Calculated properties

## C54 TiSi2 [Fddd], neutral Ti-on-Si antisite, 36-atom cell, Si-rich
r2SCAN results
remark: doubtful: it includes the strain energy of another functional's geometry
formation enthalpy: 2.5 eV

## gamma-trisilicon tetranitride, V_Si[0] center (4-fold site), N-rich case, periodic cell with 28 atoms
SevenNet-0 (machine-learned potential) results
formation enthalpy: 7.0 eV

## GeSi2N4 [Cc], V_N[0] center (site 3 of 4), 28-atom cell, chemical potentials of the pure elements
PBE results
remark: doubtful
formation enthalpy: 4.9 eV

## ZnMgCd2S3Te [Pm], Cd_Zn[0] center, 32-atom cell, chemical potentials of the pure elements
PBEsol results
formation enthalpy: 0.4 eV

## Co-Cu-Al compound CoCuAl2 [P4/mmm], V_Cu[0] center, 32-atom cell, chemical potentials of the pure elements
PBEsol results
formation enthalpy: 0.6 eV

## magnesium zinc sulfide (MgZn3S4) [P3m1], V_Zn[0] center (site 1 of 3), 32-atom cell, chemical potentials of the pure elements
r2SCAN results
remark: doubtful: it includes the strain energy of another functional's geometry
formation enthalpy: 4.6 eV

## tin lead germanide (SnPb2Ge3) [I-4m2], V_Pb[0] center, 30-atom cell, chemical potentials of the pure elements
r2SCAN+SOC results
remark: doubtful: it includes the strain energy of another functional's geometry
formation enthalpy: 2.1 eV

## indium aluminum nitride (In3AlN4) [Pm], Ar_i[0] center, 32-atom cell, chemical potentials of the pure elements
SevenNet-0+D3(BJ) (machine-learned potential) results
formation enthalpy: 2.6 eV

## PtTe [R-3m], neutral Te interstitial, 28-atom cell, Pt-rich
MACE-MPA-0 (machine-learned potential) results
remark: doubtful: it includes the strain energy of another functional's geometry
formation enthalpy: 2.5 eV

## CdAl4 [R-3m], neutral Cd vacancy, 35-atom cell, Cd-rich
PBEsol results
formation enthalpy: 0.0 eV

## niobium molybdenum selenide (NbMoSe4) [P-6m2], Mo_Nb[0] center, 24-atom cell, chemical potentials of the pure elements
SCAN results
remark: doubtful: it includes the strain energy of another functional's geometry
formation enthalpy: 0.5 eV

## MgTa2O6 (magnesium ditantalate) [Pmn21], Mg_i[0] center, 36-atom cell, chemical potentials of the pure elements
PBEsol results
formation enthalpy: -0.6 eV

## spinel CdIn2O4 [Fd-3m], neutral Cd vacancy, 28-atom cell, from the pure elements
PBE+D3(BJ) results
remark: doubtful: it includes the strain energy of another functional's geometry
formation enthalpy: 6.1 eV

## Cd4SSe2Te [P3m1], V_Cd[0] center (next to 3 Se and 1 Te), 32-atom cell, chemical potentials of the pure elements
PBE results
remark: doubtful
formation enthalpy: 2.7 eV

## MoSnS2Se2 [P3m1], Se_Sn[0] center (next to 6 Se), 36-atom cell, chemical potentials of the pure elements
optB88-vdW results
remark: doubtful: it includes the strain energy of another functional's geometry
formation enthalpy: 0.2 eV

## GeSb2S4 [R3m], Ge_Sb[0] center (site 1 of 2), 28-atom cell, chemical potentials of the pure elements
r2SCAN+rVV10 results
formation enthalpy: -0.1 eV